{"formula": "Ti-O cleavage TS with OH⁻ in water, Ti(OH)3-OTi(OH)3 cluster model of TiO2", "case": "1 further explicit water, etchant at 1 mol/L, hydrolysis; at this point: Ti-O breaks", "xc": "B3LYP-D4/C-PCM", "length of the Ti–O bond to the leaving group [angstrom]": 2.826, "imag. freq. (abs. value) [cm⁻¹]": 95}
{"formula": "saddle point for cleavage of the Ti-O bond of the Ti(OH)3-OTi(OH)3 model cluster of TiO2 by H2O, in aqueous solution", "case": "2 further explicit waters, in pure water, hydrolysis; at this point: Ti-O breaks", "xc": "B3LYP-D4/C-PCM", "length of the Ti–O bond to the leaving group [angstrom]": 2.940, "imag. freq. (abs. value) [cm⁻¹]": 55}